DFT results

FeVMoO7 (space group P-1) by DFT-r2SCAN -> calculated energy gap 2.0 eV
Mn2CuLi3Te4 (space group P-42m, #111) by DFT-r2SCAN -> calculated energy gap 1.6 eV
MnVKH7 (space group C2/m, #12) by DFT-PBE -> calculated energy gap 0.0 eV
PtZnO3 (space group R-3, #148) by DFT-HSE06 -> calculated energy gap 3.3 eV
Li2Fe2(PO4)(P2O7) (space group P1) by r2SCAN+U -> calculated energy gap 1.1 eV
PtNi3S4 (space group P42/m, #84) by DFT-PBE -> calculated energy gap 0.0 eV
ReNbO4Cl4 (space group Amm2, #38) by r2SCAN+rVV10 -> calculated energy gap 2.0 eV
Fe2NaO3 (space group C2/m, #12) by r2SCAN+U -> calculated energy gap 0.0 eV